amorphous In-Ga-Zn-O (In:Ga:Zn = 2:2:1), In atom (bonded to 6 O; 2.55 Å from the defect) at interstitial H (charge +1; as a hydroxyl; nearest metals Ga at 2.5 Å, Ga at 2.5 Å, In at 2.6 Å, Ga at 2.7 Å and In at 3.1 Å) | r²SCAN (remark: such values missed their lab check, which had only other elements; a learned potential made the glass) | quadrupole coupling constant C_Q of ¹¹⁵In -343 MHz | EFG asymmetry parameter η 0.32
a-Al2O3 (7.2 OH/nm²), reaction O-[C4H12NSi]* + WF6 → O-WF5* + [C4H12NSi]F at a full inhibitor layer of bis(dimethylamino)dimethylsilane (bound by SiMe2(NMe2)2 + H* → SiC4H12N* + C2H7N; 1.8 per nm²), 1.11 nm² cell | rev-vdW-DF2//r2SCAN+rVV10 (remark: not checked against measurements; an unconfirmed saddle; one patch of a glass that a learned potential made; the slab has a lower form) | ETS − E(separated reactants) 1.07 eV | activation barrier from the adsorbed state 1.37 eV